Q: What does r²SCAN give for trigonal As2 C1 Hf4 N1 (P3̄m1)?
A: The formation energy from the elements is -1.3 eV per atom.

Task: estimate the r²SCAN result for orthorhombic Co1 Hf1 Si1 (Cmcm).
Answer: formation energy from the elements -0.8 eV per atom

Q: What does r²SCAN give for rhombohedral Ag8 Al1 Ca3 (R3m)?
A: The formation energy from the elements is -0.2 eV per atom.

Task: estimate the r²SCAN+rVV10 result for triclinic Br1 Mo1 Te4 (P1̄).
Answer: formation energy from the elements -0.3 eV per atom

Task: estimate the r²SCAN result for monoclinic Ag6 Sn5 (C2/c).
Answer: formation energy from the elements 0.1 eV per atom

Q: What does r²SCAN give for monoclinic Al3 Ga2 Zr1 (C2/c)?
A: The formation energy from the elements is -0.3 eV per atom.

Task: estimate the r²SCAN result for Rb2Sc3F11 (P21/m).
Answer: formation energy from the elements -4.0 eV per atom

Q: What does r²SCAN give for Sc2AgGa2 (C2/m)?
A: The formation energy from the elements is -0.5 eV per atom.

Q: What does r²SCAN give for orthorhombic Ag5 Mg2 Sn2 (Amm2)?
A: The formation energy from the elements is 0.0 eV per atom.

Q: What does r²SCAN give for tetragonal Al8 Ni4 Y1 (I4/mmm)?
A: The formation energy from the elements is -0.6 eV per atom.

Task: estimate the r²SCAN result for orthorhombic Ir2 Mg3 Si3 (Pnma).
Answer: formation energy from the elements -0.5 eV per atom

Task: estimate the r²SCAN+rVV10 result for orthorhombic Ba1 Hf1 Te3 (Pnma).
Answer: formation energy from the elements -1.4 eV per atom

Q: What does r²SCAN give for tetragonal Rh2 Y3 (I4/mcm)?
A: The formation energy from the elements is -0.8 eV per atom.

Task: estimate the r²SCAN result for tetragonal Fe4 Pd15 Sb1 (P4/mmm).
Answer: formation energy from the elements -0.2 eV per atom

Q: What does r²SCAN give for RbAgIrF6 (C2)?
A: The formation energy from the elements is -1.9 eV per atom.

Q: What does r²SCAN give for tetragonal Cu1 O6 Ru1 Sr2 (I4/m)?
A: The formation energy from the elements is -1.9 eV per atom.

Q: What does r²SCAN give for monoclinic Au1 La1 Pt1 (C2/m)?
A: The formation energy from the elements is -1.0 eV per atom.

Q: What does r²SCAN give for orthorhombic Cu1 F8 Li1 Na4 (Cmmm)?
A: The formation energy from the elements is -2.6 eV per atom.

Q: What does r²SCAN+rVV10 give for orthorhombic Cl3 Rb1 Sr1 (Pnma)?
A: The formation energy from the elements is -2.7 eV per atom.

Task: estimate the r²SCAN result for LaRh6Ga12 (R-3m).
Answer: formation energy from the elements -0.6 eV per atom

Q: What does r²SCAN give for monoclinic Mg1 O1 Sc3 (Cm)?
A: The formation energy from the elements is -1.2 eV per atom.

Task: estimate the r²SCAN result for hexagonal Fe1 Ga3 Sc3 Sn2 (P6̄2m).
Answer: formation energy from the elements -0.5 eV per atom

Task: estimate the r²SCAN result for orthorhombic Eu1 Ge2 Ni1 (Cmcm).
Answer: formation energy from the elements -0.7 eV per atom

Q: What does r²SCAN give for tetragonal Pd1 Rh4 Ta5 (P4/mmm)?
A: The formation energy from the elements is -0.5 eV per atom.

Task: estimate the r²SCAN result for monoclinic C3 S3 Ta2 V4 (C2/c).
Answer: formation energy from the elements -0.9 eV per atom

Task: estimate the r²SCAN result for orthorhombic Al2 Au1 Sc1 (Cmcm).
Answer: formation energy from the elements -0.6 eV per atom

Q: What does r²SCAN give for monoclinic Ir1 La2 Sn3 (Cm)?
A: The formation energy from the elements is -0.8 eV per atom.

Task: estimate the r²SCAN+rVV10 result for cubic Cl6 Fr2 Ru1 (Fm3̄m).
Answer: formation energy from the elements -1.6 eV per atom

Q: What does r²SCAN give for TiRuIrGa (F-43m)?
A: The formation energy from the elements is -0.9 eV per atom.

Q: What does r²SCAN+U give for CaCo3Si4O12 (P1)?
A: The formation energy from the elements is -2.6 eV per atom.

Task: estimate the r²SCAN+rVV10 result for Cd3ZnBr8 (R-3m).
Answer: formation energy from the elements -1.0 eV per atom

Q: What does r²SCAN give for YPd7P2 (I4/mmm)?
A: The formation energy from the elements is -0.7 eV per atom.